First-principles data

Compound & Symmetry & System & Functional & Remark & Result \\
\hline
clean amorphous Al$_{2}$O$_{3}$ & - & surface Al atom (bonded to 5 O; 2.2 Å below the surface's top heavy atom) & r²SCAN+rVV10 & one small patch, and a learned potential made the glass & shortest Al–O bond length 1.78 Å; longest Al–O bond length 1.96 Å \\
amorphous SiO2 with 4.1 OH per nm² & - & etch step (*O)Si(OH)3 + H2O(g) + H2O(g) → *OH + H2O(g) + Si(OH)4(g) (H2O breaking the last Si-O back bond, with a second H2O as the proton's relay; once the site has reacted with 2 H2O), at the Si that starts bonded to O at 1.61, O at 1.61, O at 1.63 and O at 1.65 Å, whose 1.63 Å bond breaks, 1.45 nm² cell & rev-vdW-DF2//r²SCAN+rVV10 & r2SCAN+rVV10 missed its lab check on barriers; a higher saddle may lie on the way; one patch of a glass that a learned potential made; one site of one small amorphous model; the surface is metastable, as it has a lower form & activation energy E$_{a}$ with respect to the adsorbed reactant state 1.51 eV; E(TS) − E(separated reactants) 0.18 eV; reverse activation barrier with respect to the adsorbed final state 1.04 eV; overall reaction barrier, taken as the greatest climb from any state to a later one on the energy profile including desorption 1.97 eV \\
isolated Cr⁰–Br⁰ atom pair & - & head-on approach along the lowest potential curve found, at the stated c.m. energy & scalar-relativistic LDA & not checked against measurements & classical turning point at 1000 eV 0.554 Å; classical turning point at 3000 eV 0.3866 Å \\
β-Ga$_{2}$O$_{3}$ & C2/m, No. 12 & $\mathrm{Ga_{i}}$, lowest formation energy configuration for each q & DFT-HSE06 & not checked against measurements & min eig(P$_{ij}$), elastic dipole tensor, q = +3, E$_{F}$ − E$_{VBM}$ = 0 (positive for expansion) 12.1 eV; intermediate principal component of the defect elastic dipole in charge state +3, Fermi energy at the valence-band maximum, positive for a defect that expands the host 18.4 eV; largest elastic dipole eigenvalue at charge +3, Fermi energy at the valence-band maximum (positive if the lattice expands) 26.7 eV \\
bixbyite In$_{2}$O$_{3}$ & - & $\mathrm{Ti_{i}}$ & DFT-r2SCAN & - & d$_{min}$(Ti–O), q = +4 1.89 Å; d$_{min}$(Ti–O), q = +3 1.94 Å \\
W & Im$\bar{3}$m, No. 229 & random substitution of tungsten by phosphorus, defect-to-lattice-site ratio 6.0:100 & r²SCAN on PBEsol geometries & - & approximate percentage of the projected density of states at E$_{F}$ on W atoms 98 %; approximate percentage of the projected density of states at E$_{F}$ on P atoms 2 % \\
the second transition state in the aqueous cleavage of the Si-O bond of SiF3-OSi(OH)3 (a cluster model of SiO2) by acid hydrolysis with H3O⁺ & - & 3 further explicit waters, etchant at 1 mol/L, associative path; at this point: 2 H transfers & B3LYP-D4/C-PCM & - & r(Si–O_leaving) 1.630 Å; magnitude of the imaginary wavenumber 372 cm^-1 \\
indium gallium oxide (amorphous, 1 In per 1 Ga) & - & In atom (bonded to 5 O; 3.83 Å from the defect) at an O vacancy holding one H (charge +1; as H on metal; the missing O was bonded to 1 In and 2 Ga; nearest metals Ga at 1.7 Å, In at 2.2 Å, Ga at 2.8 Å, In at 3.4 Å and Ga at 3.6 Å) & DFT-r2SCAN & not checked against measurements; a learned potential made the glass; includes a lasting rearrangement of the glass; without the cell's charged background, about 0.2 eV higher per unit of positive charge; with the core hole its sign may differ & initial-state In 1s core-level shift (CLS) from the mean In binding energy in the defect-free film 0.20 eV; initial-state chemical shift of the In 1s XPS binding energy from the same atom's defect-free value -0.13 eV \\
a-InGaZnO$_{4}$ at a low density of 4.75 g/cm³ & - & H atom (neighbours Zn at 1.74 Å (which has 3 O), In at 1.77 Å (3 O); nearest O at 2.77 and 3.02 Å) at an O vacancy holding one H (charge +1; as H on metal; the missing O was bonded to 1 In, 1 Ga and 1 Zn; nearest metals In at 2.0 Å, Zn at 2.0 Å, Ga at 3.4 Å, In at 3.6 Å and Zn at 4.1 Å) & HSE06 on r²SCAN geometries & such values missed their lab check, which had only other elements; a learned potential made the glass & electric quadrupole coupling constant C_Q of the ²H nucleus 0.075 MHz; EFG asymmetry parameter η 0.20 \\
aluminum interstitial in hydrogenated SiCN glass, 39 at.% hydrogen & - & Fermi level at the middle of the band gap & DD-PBE0 on r²SCAN geometries & not checked against measurements; the glass is a bond-switching model & q of the most stable charge state 1 e \\
isolated F⁰–Ti⁰ atom pair & - & lowest state found, E(AB) − E(A) − E(B) & scalar-relativistic LDA & not checked against measurements & interaction energy at a separation of 0.125 Å 9874.4 eV; interaction energy at a separation of 0.15 Å 7210.1 eV; interaction energy at a separation of 0.2 Å 4154.9 eV; interaction energy at a separation of 0.25 Å 2582.4 eV; interaction energy at a separation of 0.3 Å 1713.2 eV; interaction energy at a separation of 0.35 Å 1201.6 eV \\
Mn-substituted polar orthorhombic ZrO$_{2}$ with Mn on 9.38% of cation sites and 4.69% of the O sites vacant to compensate it & - & zero external stress, single Zr$_{29}$Mn$_{3}$O$_{61}$ SQS cell, concerted ferroelectric switching by O migration across the cation layers via Pbcm & r²SCAN+rVV10 & a more distorted form of the stress-free polar phase is lower & average anion displacement relative to the cations 0.799 Å; path-averaged effective charge of an anion -1.99 e \\
an As dangling bond (backed by one As, one Ga and one In) near the interface of Al2O3 on As-terminated In0.5Ga0.5As(001) & - & 1.4 Å into the In0.5Ga0.5As from interface 2, the lower As-terminated (001) face of In0.5Ga0.5As against Al2O3, total charge 0, reaction: among the atoms of As• + HF, a step that breaks As-H and forms As-H & HISS & one path at one site in one model; the dangling bond's spin starts on another atom; the products have a lower arrangement; not checked against measurements & ΔE = E$_{final}$ − E$_{initial}$ 0.02 eV \\
BaPt4Ge12 & Im-3 & r2SCAN structure & r²SCAN+SOC + Boltzmann transport with a constant mean free path & the same calculation in r2SCAN missed its lab check & Hall carrier concentration n$_{H}$ at 295 K (from the magnitude of the mean R$_{H}$) 1.48 ×10²² cm⁻³; Hall mobility μ$_{H}$ at 295 K per nanometer of mean free path 1.94 cm²/Vs \\
amorphous 2:2:1 indium-gallium-zinc oxide & - & Zn atom (bonded to 4 O at 1.92 to 2.17 Å), melt-quench model no. 4, without defects & DFT-r2SCAN & such values missed their lab check; a learned potential made the glass & ⁶⁷Zn quadrupole coupling constant (C_Q) 24.2 MHz; EFG asymmetry parameter η 0.22 \\
β-Si$_{3}$N$_{4}$ (0001) slab with 6.0 surface NH$_{2}$ and 6.0 surface NH per square nanometer & - & etch step (*N)2(*NH)SiF + HCOOH(g) → (*N)2SiF(OCHO)···*NH2 (HCOOH adding across the Si-N back bond (to *NH)), in-plane supercell area: 1.50 nm2 & r²SCAN+rVV10 & - & new Si–O bond length in the product 2.05 Å; new N–H bond length in the product 1.05 Å \\